Simulation summary

We ran DFT-r2SCAN on TaNiCo4 in F-43m (remark: doubtful) and found that its lowest zone-center optical phonon frequency (negative if imaginary) is 94.19 1/cm.
We ran DFT-HSE06 on Ti5Ta4Co in P4/mmm (remark: doubtful: it includes the strain energy of another functional's geometry) and found that its E_form is 0.1 eV atom⁻¹.
We ran DFT-PBEsol on TiVB2 in Amm2 and found that its E_form is -0.9 eV atom⁻¹.
We ran MS-B86bl on orthorhombic CoRh in Pnma and found that its average DOS within approximately ±0.2 eV of the Fermi level is 1.205 states/eV per atom, its near-EF spin polarization is 14.64 % and its largest local spin magnetic moment μ_spin is 1.948 Bohr magnetons.